First-principles data

When the (0001) Ni₃Al₂Ge₂ surface (R3̄m, no. 166) (spin polarisation off) is calculated with GGA-PBEsol, the vacuum work function is 4.87 eV.
We ran GGA-PBEsol on KNi₄P₃ (P4/mmm, no. 123) and found that its E_f is -0.53 eV per atom.
We ran r²SCAN on Lu₃Ag₂Zn₂ (I4/mmm, no. 139) and found that its ρ is 10.12 g/cc, its E_hull (compound itself excluded from the hull) is 12 meV per atom, its atomisation energy per atom is 3.44 eV per atom and its total density of states (TDOS) at EF is 0.59 per eV per atom.
When Sc₆Zr₂N₇ (Fm3̄m, no. 225) is calculated with r²SCAN, the G-modulus is 152 GPa and the Young's modulus E is 365 GPa.
When antiperovskite Co₃ZnN is calculated with r²SCAN, the magnetic moment is 0.71 μB/atom.
When Sr₂Si₃O₈ (P2₁/c, no. 14) is calculated with r²SCAN, the EST (hole) is 1.36 eV, the single-particle level of the hole polaron measured from the VBM is 3.01 eV and the O-centered hole polaron level depth is 3.01 eV.
When Ba₃PbBi₄O₁₂ (P1, no. 1) (element: O, temperature: 1200, vacancies: 2) is calculated with PET-MAD corrected by r²SCAN, by classical dynamics, the log₁₀ D*(O) (value or upper bound, 1200 K, 2% O vacancies, MD with a DFT-corrected MLIP) is -6.16 cm²/s, the log₁₀ σ_O (ionic, 1200 K, 2% of O sites vacant, value or upper limit) is -0.70 log₁₀ of S/cm and the O diffusion activation energy Ea (2% of O sites vacant, MD with a DFT-corrected MLIP) is 0.39 eV.
We ran r²SCAN on the (001) PdThOTe surface (P4/nmm, no. 129) and found that its surface energy σ is 0.47 J m⁻².